Calculated properties

crystal  space group  case  method  vacuum work function [eV]
C14 ZrAl2  P6_3/mmc  (10-10) surface, 9.2 Å film  DFT (PBE)  3.77